Simulation summary

1. VNb2N3 (Cm, monoclinic): r2SCAN meta-GGA mean distance from the V site to its 6 nearest neighbours 2.159 Å
2. Ta2VCN2 (Cm, monoclinic): r2SCAN meta-GGA mean distance from the V site to its 6 nearest neighbours 2.166 Å